Calculated properties

* BaSrPdGa (R3m): DFT (PBEsol) resistivity ρ at 300 K 59.7 μΩ cm
* Zr3MoSi2 (Fmm2): r2SCAN meta-GGA resistivity ρ at 300 K 40.9 μΩ cm
* cubic ScRu3C (Pm-3m): r2SCAN meta-GGA resistivity ρ at 300 K 13.2 μΩ cm
* tetragonal TaNbAu2 (P4/mmm), in the TaNbPd2 lattice: r2SCAN meta-GGA resistivity ρ at 300 K 12.0 μΩ cm
* Pt2RhZn (Pmm2): DFT (PBEsol) resistivity ρ at 300 K 28.2 μΩ cm
* orthorhombic SrAgSn (Imm2): DFT (PBEsol) resistivity ρ at 300 K 43.5 μΩ cm
* rhombohedral Sc2GeSe (R-3m): r2SCAN meta-GGA resistivity ρ at 300 K 25.3 μΩ cm
* cubic TiRh2Zn (Fm-3m): DFT (PBEsol) resistivity ρ at 300 K 13.2 μΩ cm
* trigonal Ti4CSb2N (P-3m1): DFT (PBEsol) resistivity ρ at 300 K 20.1 μΩ cm
* rhombohedral Zr2CO (R3m), in the Ti2CO lattice: DFT (PBEsol) resistivity ρ at 300 K 10.9 μΩ cm
* Hf2RuPd (Fm-3m): DFT (PBEsol) (remark: doubtful: two programs disagree under PBEsol) resistivity ρ at 300 K 23.4 μΩ cm
* tetragonal Al2NP (P-4m2), under uniaxial strain of -1.6% in the [100] direction: DFT (PBEsol) (remark: doubtful) resistivity ρ at 300 K 47.3 μΩ cm
* orthorhombic ZnCuAl (Ama2), in the AuCuAl lattice: DFT (PBEsol) resistivity ρ at 300 K 14.6 μΩ cm
* tetragonal CaPtN (P4/mmm): r2SCAN meta-GGA resistivity ρ at 300 K 4.5 μΩ cm
* tetragonal RhCu2Al (P4mm): r2SCAN meta-GGA resistivity ρ at 300 K 9.7 μΩ cm
* tetragonal SrW2Si2C (P4/mmm): r2SCAN meta-GGA resistivity ρ at 300 K 53.1 μΩ cm
* hexagonal CoSi2Al6 (P-62m): DFT (PBEsol) resistivity ρ at 300 K 11.3 μΩ cm
* tetragonal BeAu2 (I4/mmm): DFT (PBEsol) resistivity ρ at 300 K 7.1 μΩ cm
* Co2CuAl5 (Pm): DFT (PBEsol) resistivity ρ at 300 K 19.4 μΩ cm
* tetragonal HfTaTi2N4 (I4/mmm), in the HfZrTi2N4 lattice: DFT (PBEsol) resistivity ρ at 300 K 33.1 μΩ cm
* tetragonal Mg2Sc3Ag (P4/mmm): r2SCAN meta-GGA resistivity ρ at 300 K 30.8 μΩ cm
* MoRu2 (P-6m2): DFT (PBEsol) resistivity ρ at 300 K 17.3 μΩ cm
* tetragonal Ba2Ag (I4/mmm): r2SCAN meta-GGA resistivity ρ at 300 K 43.0 μΩ cm
* tetragonal Hf2TiAg (P4/mmm): r2SCAN meta-GGA resistivity ρ at 300 K 56.4 μΩ cm
* rhombohedral Ta2Nb2C3 (R3m): r2SCAN meta-GGA (remark: doubtful) resistivity ρ at 300 K 77.1 μΩ cm
* cubic Li2PdSb (F-43m): r2SCAN meta-GGA resistivity ρ at 300 K 14.2 μΩ cm
* tetragonal Sc2Ge (P4/nmm): r2SCAN meta-GGA resistivity ρ at 300 K 62.5 μΩ cm
* tetragonal Ba3Ca (P4/mmm): r2SCAN meta-GGA (remark: doubtful) resistivity ρ at 300 K 115.4 μΩ cm
* tetragonal ZrIn2Si (I4/mmm): r2SCAN meta-GGA resistivity ρ at 300 K 29.6 μΩ cm
* hexagonal Cu6InSb (P-6m2): DFT (PBEsol) resistivity ρ at 300 K 9.9 μΩ cm
* trigonal Ga2NAs (P3m1), under biaxial strain of -1% in the (0001) plane: r2SCAN meta-GGA resistivity ρ at 300 K 39.1 μΩ cm
* trigonal CoAgSn2 (P-3m1): r2SCAN meta-GGA resistivity ρ at 300 K 14.7 μΩ cm